Calculated properties

C6 Hf5 Ta1 (010) surface in C2/m, 14.6 Å film / HSEsol / work function 3.32 eV
Ba1 Ca6 in R-3 / AM05 / volume 41.9 Å³/atom
Fr3FeF6 in Fm-3m, (110) surface, 10.1 Å film / DFT-HSE06 / electron affinity 2.05 eV
Ir1 Rh9 Ti2 in P4/mmm, neutral iridium vacancy defect (Vac_{Ir}), 48-atom cell, from the pure elements / r²SCAN+SOC (remark: doubtful: it includes the strain energy of another functional's geometry) / defect formation energy 1.50 eV
RuCu2O5 in C2/m, neutral Ru-on-Cu antisite (4-fold site), 32-atom cell / DFT-r2SCAN / mean outward shift of the defect site's first shell of neighbours 0.035 Å / largest shift of a host atom 0.586 Å
Ta2VO6 in P-31m / PBEsol+DMFT / largest lasting moment of a d shell in the paramagnet 2.955 μB / largest instantaneous moment of a d shell 3.030 μB
S4 Sc6 Te1 in C2/m / DFT-r2SCAN / calculated band gap 0.00 eV
Ba2SrWO6 in C2/m, (010) surface, 9.0 Å film / WC / electron affinity 2.30 eV
Al3 As5 B2 in Imm2 / DFT-r2SCAN / hole mass (harmonic mean over directions) 0.228 m_e
orthorhombic GeSe, rhodium dopant on a germanium site (Rh_{Ge}), 1 in 16 / DFT-HSE06 / calculated gap between filled and empty levels 0.728 eV / net spin moment of the cell 1 μB / largest spin moment on one atom 0.576 μB
La2CuSi in R3m, (11-20) surface, 8.4 Å film / DFT (LDA) / work function 3.26 eV
LiInI4O12 in P-1, sheet, 2 layers / r²SCAN+D3(BJ) / cleavage energy 0.59 J/m2
Ba2 Br1 F2 I1 in P4mm, neutral hydrogen interstitial (Hᵢ), 24-atom cell / DFT-HSE06 / largest shift of a host atom 0.137 Å
Au4CuSn3 in P-6m2, neutral Cu-on-Sn antisite (site 1 of 2), 32-atom cell / HISS / density of states within about 0.4 eV of the Fermi level 0.332 states/eV per atom
NaC4N3 in P-1, B substituting for C (site 2 of 4), 12.5% B / DFT-r2SCAN / lattice constant a 3.441 Å / lattice constant b 8.166 Å / lattice constant c 8.992 Å / mean distance from the doped site to its nearest neighbour 1.276 Å / change in volume per atom -0.543 %
Al5 Pt1 Ti1 in P4/mmm / r²SCAN+rVV10 / calculated band gap 0.00 eV
Co1 Cu4 Pt2 in P1 / MACE-MPA-0 (machine-learned potential) / transverse speed of sound in a polycrystal 2.115 km/s / elastic Debye temperature 300.5 K
Al1 As2 In2 Sb1 (010) surface in Cm, 6.5 Å film / DFT-PBEsol / calculated band gap 0.23 eV
Hg1 Mg2 Te6 Zn3 in P3m1, arsenic dopant on a tellurium site (As_{Te}) (site 1 of 6), 1 in 18 / DFT-HSE06 / calculated widest gap near the Fermi level 1.567 eV / calculated gap between filled and empty levels 0.000 eV
Ga8As7Sb in Pm, neutral As vacancy (site 4 of 7), 32-atom cell, from the pure elements / DFT (LDA) (remark: doubtful: it includes the strain energy of another functional's geometry) / defect formation energy 3.11 eV
Cu4 Mn1 Se4 (001) surface in I-42m, 5.6 Å film / BLYP / density of states within about 0.2 eV of the Fermi level 0.595 states/eV per atom / spin polarisation near the Fermi level 89.48 % / largest spin moment on one atom 3.419 μB
Al1 Au2 Ca1 Ga1 (100) surface in P4/nmm, 6.5 Å film / DFT-PBEsol / work function 3.94 eV
Cu3 Ni13 in Amm2, cobalt dopant on a nickel site (Co_{Ni}) (site 2 of 7), 1 in 26 / BEEF-vdW (remark: doubtful: it includes the strain energy of another functional's geometry) / substitution energy 0.05 eV
Al1 Au1 Hf1 in F-43m, neutral hafnium self-interstitial (Hfᵢ), 48-atom cell / MS1 (remark: doubtful: the moment doesn't fit the electron count, so bands are partly filled on this k-mesh) / net spin moment of the cell 2.753 μB / largest spin moment on one atom 0.996 μB
D019 Fe₃Ge in P6₃/mmc, aluminum dopant on an iron site (Al_{Fe}), 1 in 18 / DFT-PBEsol / lattice constant a 5.071 Å / lattice constant c 4.150 Å / mean distance from the doped site to its 12 nearest neighbours 2.559 Å / change in volume per atom 0.492 %
Ca2 Mg1 Sr2 (100) surface in I4/mmm, 8.3 Å film / DFT-HSE06 (remark: doubtful: it includes the strain energy of another functional's geometry) / surface energy 0.50 J/m2
Al1 O6 Sr2 Ti1 in Fm-3m, barium dopant on a strontium site (Ba_{Sr}), 1 in 8 / BLYP / density of states within about 0.4 eV of the Fermi level 0.493 states/eV per atom
Rh3 Sn1 in Fmmm / DFT-HSE06 / elastic Debye temperature 360.8 K
Co2 Fe3 Pd1 (110) surface in P4/mmm, 7.7 Å film / rMS-RPBEl / net moment 2.14 μB/atom
Ba1 Ca2 Ge3 La3 Sn3 in C2 / AM05 (remark: doubtful: it includes the strain energy of another functional's geometry) / energy of formation -0.70 eV/atom
AlB2-type ScB₂, selenium dopant on a boron site (Se_{B}), 1 in 16 / mBEEF / density of states within about 0.4 eV of the Fermi level 0.248 states/eV per atom
Mg1 Sn1 Zr1 (001) surface in P4/nmm, 7.8 Å film / DFT (LDA) (remark: doubtful: it includes the strain energy of another functional's geometry) / surface energy 1.40 J/m2